DFT-r2SCAN predicts that Tb2Au2In in #127 has a volume of 23.4 Å^3/atom.
DFT-r2SCAN predicts that LaMgAu2Ga2 in #164 has a ratio of absorption cross-section to particle volume for a small sphere suspended in water at wavelengths of 400 to 700 nm of 18 μm²/μm³ and a ratio of absorption cross-section to particle volume for a small sphere suspended in water at wavelengths of 700 to 1350 nm of 6.1 μm²/μm³.
r²SCAN+rVV10 shifted to the HSE06 gap gives C10H10N4S in #2 a long-wavelength refractive index of 1.89, a high-frequency relative permittivity of 3.57, a refractive index at 589 nm of 1.98, a birefringence in the long-wavelength limit of 0.562, a birefringence at 589 nm of 0.688 and an Abbe value of 11.
r²SCAN+rVV10 predicts that C18H18Eu2N2O22 in P-1 has a hole eff. mass (3° from [1−10]) of 3.4 m_e and a [110] hole mass of 32 m_e.
r²SCAN+U gives CsFe(SeO4)2 in P-3m1 a m_e* of 3.00 m_e.
DFT-r2SCAN gives ErNiAl2 in Cmcm a 5d-projected electron count per Er site in the occupied bands of 2.2, a centroid of the occupied Er 5d PDOS (E_F = 0) of -2.31 eV, a 3d-projected electron count per Ni site in the occupied bands of 8.9, a centroid of the occupied Ni 3d PDOS (E_F = 0) of -2.20 eV, a 3p-projected electron count per Al site in the occupied bands of 2.3 and a centroid of the occupied Al 3p PDOS (E_F = 0) of -2.92 eV.
DFT-r2SCAN predicts that Ag6RhF8 in #166 has an unscreened Drude plasma energy of 1.69 eV, a lowest bare plasma energy over all polarisations of 1.41 eV, a lowest-energy plasmon of 1.05 eV, an interband transition threshold of 0.45 eV, a width of the transparent window on the high-energy side of the plasmon of 0.48 eV and a percentage of solar radiation absorbed by an opaque slab of 83 %.
r²SCAN+U predicts that Ba2LaFe3O8 in #123 has a B/G of 1.95, a P-wave velocity V_P of 6.15 km/s, a transverse sound velocity of 3.40 km/s, an average sound velocity of 3.78 km/s, a T_Debye of 473 K and a minimum lattice contribution to the thermal conductivity of 1.3 W m⁻¹ K⁻¹.
r²SCAN+U+rVV10 gives Cr(BF4)2 in #12 a calculated lowest direct bandgap of 2.23 eV.
DFT-HSE06 gives Na4U3NpN8 in R-3m a calculated energy gap of 2.08 eV.
DFT-r2SCAN predicts that BaNd2ZnO5 in #140 has a modulus of rigidity of 68.8 GPa, a Young's modulus (Y) of 175 GPa, a lateral contraction ratio ν of 0.27, a ρ of 7.16 g cm⁻³, a bulk modulus B of 129 GPa and a universal elastic anisotropy index of 0.05.
DFT-HSE06 predicts that Li2NiP2O7 in #4 has a maximum absolute local magnetic moment on Ni (atomic-sphere integration) of 1.74 Bohr magnetons.
DFT-r2SCAN predicts that NiPd2Cu3 in #123 has a ρλ product along the least favorable axis of 15.5 ×10⁻¹⁶ Ω m².
DFT-r2SCAN gives SrCu2As2 in #139 an average QTAIM atomic volume of Sr of 18.3 Å3, an average QTAIM atomic volume of Cu of 14.2 Å3 and an average QTAIM atomic volume of As of 24.0 Å3.
DFT-r2SCAN predicts that Ag3RhF8 in #21 has an ω_p of 0.54 eV, a v_F,rms of 0.98 ×10⁵ m/s, an interconnect figure of merit ρλ of 191 ×10⁻¹⁶ Ω m², a plasma frequency along the direction where it is lowest of 0.16 eV, an ω_p,max of 0.75 eV and a ρ × λ (best axis) of 98.1 ×10⁻¹⁶ Ω m².
DFT-r2SCAN predicts that UMoC2 in #62 has a 6d-projected electron count per U site in the occupied bands of 2.7, a 5f-projected electron count per U site in the occupied bands of 2.7, a centroid of the occupied U 5f PDOS (E_F = 0) of -1.23 eV, a 4d-projected electron count per Mo site in the occupied bands of 4.8, a centroid of the occupied Mo 4d PDOS (E_F = 0) of -3.42 eV and a 2p-projected electron count per C site in the occupied bands of 3.0.